Task: estimate the RPBE at r2SCAN's lattice result for carbon on a lattice site neighboring arsenic on a lattice site in silicon (charge -1, C3v symmetry).
Answer: average C–Si bond length (3 bonds of the defect C, 64-site supercell, single k-point) 1.888 Å